With DFT (PBEsol), we obtain for CrCo$_2$PtN [P4/mmm] (remark: doubtful) a M$_{orb}$ for the most magnetic atomic species of 0.124 μB.